Calculated properties

* Ru (ruthenium) (P6$_3$/mmc), B adatom on the (0001) surface, unreconstructed, with the B step (close-packed, with a triangular microfacet), on the vicinal (01-19) surface with terraces 10.5 Å wide on average, between A and B steps in turn, one B per 8.1 Å of step, with B in the terrace's middle, in an fcc hollow, bonded to 3 Ru of the terrace: DFT-PBEsol (remark: not checked against measurements; on a coarse k-mesh; may be a saddle) relative energy ΔE with respect to the preferred site in the middle of the terrace 0.51 eV